* reaction CH3OH* → CH3* + OH* on Ru(0001) precovered with 3.1 Me-amd per nm², 1.59 nm² cell, Me-amd: N,N'-dimethylacetamidinate: rev-vdW-DF2 (remark: the barrier may be too low, as DFT didn't follow the whole path) C-O separation at the saddle point for the dissociating bond 2.16 Å, ν‡ (magnitude of the imaginary frequency, fixed slab) 328 cm-1, transition-state net Bader charge of the adsorbate -0.45 e, ZPE difference between transition state and initial state -0.16 eV
* the reaction HCOOH* → HCO* + OH* on Rh(211) precovered with 1.7 acac per nm², 1.78 nm² cell, acac: acetylacetonate: rev-vdW-DF2 C-O separation at the saddle point for the dissociating bond 1.97 Å, ν‡ (magnitude of the imaginary frequency, fixed slab) 272 cm-1, transition-state net Bader charge of the adsorbate -0.59 e, ZPE difference between transition state and initial state -0.07 eV
* dissociation of adsorbed CHC(O)CCHO into adsorbed CHCC(CH)O and O on Ir(100): rev-vdW-DF2 (remark: the barrier may be too low, as DFT didn't follow the whole path) C-O separation at the saddle point for the dissociating bond 2.22 Å, ν‡ (magnitude of the imaginary frequency, fixed slab) 190 cm-1, transition-state net Bader charge of the adsorbate -1.18 e, ZPE difference between transition state and initial state -0.08 eV
* the reaction HCHO* → CH2* + O* on Mo(110) precovered with 10.7 O per nm², 1.12 nm² cell: rev-vdW-DF2 (remark: the layer has a lower arrangement that the search missed) C-O separation at the saddle point for the dissociating bond 1.92 Å, ν‡ (magnitude of the imaginary frequency, fixed slab) 518 cm-1, transition-state net Bader charge of the adsorbate -1.05 e, ZPE difference between transition state and initial state -0.07 eV
* surface reaction CHOH_ads → CH_ads + OH_ads on NiAl(100), Al termination: rev-vdW-DF2 C-O separation at the saddle point for the dissociating bond 1.74 Å, ν‡ (magnitude of the imaginary frequency, fixed slab) 167 cm-1, transition-state net Bader charge of the adsorbate -1.76 e, ZPE difference between transition state and initial state -0.05 eV